DFT results

A surface Ru atom (bonded to 6 Al and 4 Ru, and to N of the adsorbate; 0.3 Å above the adsorbate-free surface's top heavy atom; one of 2 alike) beside intact adsorbed Ta(NMe2)5 on clean (110) surface of RuAl (surface coverage 1.00 nm⁻²) was studied in PBEsol ΔSCF on r2SCAN+rVV10 geometries (remark: its lab check passed, but had no case like this; at best metastable, as a reacted form is lower), where its Ru 3d5/2 binding energy shift relative to the substrate peak equals 0.34 eV.